Computed values

Calculations on a Hf atom (in C12H15HfS; bonded to 10 C and S, and to O of the surface) of the adsorbed product of the step O-Hf(MeCp)2(OMe)* + H2S → O-Hf(MeCp)2(SH)* + MeOH (earlier: Hf(MeCp)2Me(OMe) binds at O-H and loses Me as CH4) on α-cristobalite SiO₂ (101) with silanol number αOH = 4.9 nm⁻² (single silanols) (coverage 0.61 per nm²) with r²SCAN+rVV10 (remark: the product may have lower forms) yield a length of the shortest hafnium–carbon bond of 2.46 Å, a d_max(Hf–C) of 2.61 Å, a bond length d(Hf-S) of 2.52 Å, a bond length between adsorbate Hf and surface O of 1.99 Å and a height relative to the topmost heavy atom of the surface before adsorption of 2.1 Å.
With r²SCAN+rVV10, we obtain for a Hf atom (in C10H9ClHf; bonded to 10 C and Cl, and to 3 Mo of the surface) of reacted HfCp2Cl2 (split into C10H9ClHf (on Mo), H (on Mo) and Cl (on Mo)) on bare (110)-oriented molybdenum surface (coverage 0.89 per nm²) (remark: other products may be lower) a length of the shortest hafnium–carbon bond of 2.46 Å, a d_max(Hf–C) of 2.63 Å, a bond length d(Hf-Cl) of 2.73 Å, a min. Hf-Mo bond length (to surface) of 2.84 Å, a longest Hf–Mo bond length to the surface of 3.33 Å and a height relative to the topmost heavy atom of the surface before adsorption of 2.5 Å.
With r²SCAN+rVV10, we obtain for a Hf atom (bonded to 10 C and 2 Cl, and to Ru of the surface) of intact adsorbed HfCp2Cl2 on bare Ru(0001) (coverage 0.99 per nm²) (remark: at best metastable, as a reacted form is lower) a length of the shortest hafnium–carbon bond of 2.51 Å, a d_max(Hf–C) of 2.58 Å, a length of the shortest hafnium–chlorine bond of 2.66 Å, a d_max(Hf–Cl) of 2.71 Å, a bond length between adsorbate Hf and surface Ru of 2.84 Å and a height relative to the topmost heavy atom of the surface before adsorption of 2.8 Å.